Ba₅As₂O₁₂S₂ (#6) by r²SCAN → single-crystal elastic constant C46 0.4 GPa
ReTl₃ClF₆ (#127) by r²SCAN → E_hull 17 meV atom⁻¹, cohesive energy Ec 3.88 eV per atom, ρ 7.17 g/cm3, DFT+SOC formation energy -1.974 eV per atom
ordered Rb₀.₅K₀.₅F (#166) by r²SCAN+SOC → energy separation of the spin-split valence bands 0.00 meV, VB spin-splitting coefficient α 0.00 eV Å, spin splitting ΔCB 0.00 meV, spin-splitting parameter α of the conduction band 0.00 eV Å
BiInMg₃ (#63) by r²SCAN+rVV10 → EFG Vzz (In) -4.43 ×10²¹ V/m², EFG asymmetry parameter η at the In site 0.96, abs(CQ) for In 82.7 MHz, position of the highest-frequency peak in the indium NQR spectrum 12.7 MHz, EFG Vzz (Bi) 27.7 ×10²¹ V/m², EFG asymmetry parameter η at the Bi site 0.33
Zn₂BiRbBr₈ (#148) by r²SCAN+rVV10 → me* 0.88 mₑ
Au₂CaSb (#225) by r²SCAN → Ca 3d contribution to N(EF) in states per eV per Ca atom 0.31, Au 5d contribution to N(EF) in states per eV per Au atom 0.094, Sb 5s contribution to N(EF) in states per eV per Sb atom 0.073, Sb 5p contribution to N(EF) in states per eV per Sb atom 0.69
GaLiRb₂Sb₂ (#72) by r²SCAN+rVV10 → hole effective mass along a 0.35 mₑ, m*h,∥c 0.68 mₑ, hole effective mass along b 10 mₑ
ordered Mg₀.₇Zn₀.₃ (#186) by r²SCAN → interband contribution to ε2 at 3 eV 5.4, interband contribution to ε2 at 5 eV 1.1